Computed values

At the rev-vdW-DF2//r2SCAN+rVV10 level, the reaction F* + Hf(NEtMe)4 → NEtMe* + HfF(NEtMe)3 (Hf(NEtMe)4 = tetrakis(ethylmethylamido)hafnium) on a-Al$_2$O$_3$ with 7.2 F/nm² (slab cell with a surface area of 2.22 nm²) (remark: r2SCAN+rVV10 missed its lab check on barriers; a lower path may exist; one patch of a glass that a learned potential made; the saddle may be that of another motion; the slab has a lower form) shows an apparent barrier (transition state vs. separated reactants) of -0.12 eV.
According to r2SCAN+rVV10, the reaction O-H* + Zr(NMe2)4 → O-Zr(NMe2)3* + HNMe2 (Zr(NMe2)4 = tetrakis(dimethylamido)zirconium) at a full inhibitor layer of butanethiol (bound by BuSH + OH* → C4H9S* + H2O; 3.0 per nm²), less one molecule per cell, on hydroxylated monoclinic ZrO2(-111), with 4.5 bridging OH per nm² (1.33 nm² cell) (remark: not checked against measurements; an unconfirmed saddle; other bonds change too) has an apparent barrier (transition state vs. separated reactants) of -1.20 eV, an activation barrier from the adsorbed state of 0.39 eV and a shift of the transition-state energy by the inhibitor, inhibited less uninhibited surface, each at its best site of 1.39 eV.